When Hf2Zr2C2SeS (space group P-6m2, No. 187) (ordered P-6m2 structure with 37% unlike-atom pairs) is calculated with r²SCAN-L (remark: doubtful: it includes the strain energy of another functional's geometry), the energy difference ΔE with respect to the P-6m2 arrangement having 32% dissimilar-atom pairs is 1.311 meV atom⁻¹.